DFT results

- KScO2 [R-3m]: DFT-r2SCAN E_f -3.02 eV/atom
- TaMn₂ Laves phase: DFT-r2SCAN calculated electronic band gap 0.00 eV
- NbC [No. 194]: DFT-r2SCAN E_f -0.56 eV/atom [measured: NbC (Fm-3m): formation enthalpy = -140.45 kJ/mol, or -0.72782 eV/atom (298 K)]
- AcFeMoO₆ [No. 129]: r2SCAN+U net spin moment 0.00 Bohr magnetons per atom